{"compound": "Ge7Si5", "space_group": "P3m1, trigonal", "system": "biaxially strained by -3% in the (10-10) plane", "method": "r2SCAN", "strain energy [meV per atom]": 26.23, "mean biaxial stress (tension positive) [GPa]": -6.443}
{"compound": "TaPtS2Se2", "space_group": "P-3m1, trigonal", "system": "at the lattice parameters of VPtS2Se2", "method": "PBE", "calculated band gap [eV]": 0.00}
{"compound": "Mo4SSe7", "space_group": "P3m1, trigonal", "system": "biaxially strained by +0.5% in the (0001) plane", "method": "GFN1-xTB (tight binding)", "remark": "doubtful: it relaxed to a cell whose proportions differ from the given one's by over 8%", "calculated band gap [eV]": 0.49}
{"compound": "ZrS2", "space_group": "I41/amd, tetragonal", "method": "LDA", "relative energy E_rel (reference: P42/nmc structure) [meV per atom]": -65.30}
{"compound": "Ta2O5", "space_group": "Pmmn, orthorhombic", "method": "PBE", "average electron effective mass [m_e]": 0.43}
{"compound": "Fe3PtNi3", "space_group": "R3m, rhombohedral", "method": "EAM (force field)", "elastic stiffness coefficient c44 [GPa]": 44.75, "Hill-averaged Poisson ratio": 0.354, "speed of sound (longitudinal, polycrystalline) [km/s]": 4.423, "transverse elastic wave velocity in the polycrystal [km/s]": 2.103, "θ_D^el [K]": 310.3}
{"compound": "γ′-Fe3PdN", "method": "r2SCAN", "N(E) within ~0.2 eV of E_F [states/eV per atom]": 0.644, "near-E_F spin polarization [%]": -79.49, "maximum atom-resolved spin moment [μB]": 2.885}
{"compound": "CuNiAl", "space_group": "Pmmm, orthorhombic", "method": "PBE", "N(E) within ~0.2 eV of E_F [states/eV per atom]": 0.427, "Fermi velocity averaged over the Fermi surface [10⁵ m/s]": 6.272}
{"compound": "CuCl", "space_group": "Fm-3m, cubic", "measured": "CuCl (F-43m): shear modulus 8.9 GPa, Young's modulus 24.8 GPa; CuCl (zincblende, F-43m): Poisson's ratio 0.396 (Hill average from single-crystal stiffnesses, ultrasonic pulse)", "method": "PBE+D3(BJ)", "remark": "doubtful: the result may have an error that comes from the set-up or the analysis", "modulus of rigidity (Hill average) [GPa]": 9.94, "modulus of elasticity (Hill average) [GPa]": 28.86, "Hill-averaged Poisson ratio": 0.452}
{"compound": "InScAl2N4", "space_group": "Pm, monoclinic", "method": "PBEsol", "average electron effective mass [m_e]": 0.27}
{"compound": "LuNbO4", "space_group": "P21", "method": "r2SCAN", "remark": "doubtful: it includes the strain energy of another functional's geometry", "E_f [eV per atom]": -3.30}
{"compound": "Sn2ZrTiO6", "space_group": "R3m, rhombohedral", "method": "PBEsol", "hole effective mass (harmonic mean over directions) [m_e]": 0.686, "relative energy E_rel (reference: P4/mmm structure) [meV per atom]": -118.9}